Computed values

When Al₂CuAg (space group No. 164) is calculated with DFT (PBE), the volume is 17.6 Å³/atom. We ran DFT (PBEsol) on CdPbSSe (space group No. 160) and found that its elastic constant C13 is 52.03 GPa, its elastic constant C33 is 92.66 GPa, its elastic constant C44 is 30.88 GPa, its Poisson's ratio (Hill average) is 0.328, its longitudinal speed of sound in a polycrystal is 3.674 km/s and its transverse speed of sound in a polycrystal is 1.857 km/s. When K2HF (space group P4/mmm) is calculated with DFT (r2SCAN) (remark: doubtful), the mean electron effective mass is 0.75 m_e. When Zn₂Cd₄S₃Se₃ (space group No. 156) (+4.5% shear strain between [11-20] and [0001]) is calculated with Stillinger-Weber (force field), the energy relative to the unstrained cell is 4.954 meV/atom and the shear stress is 1.460 GPa.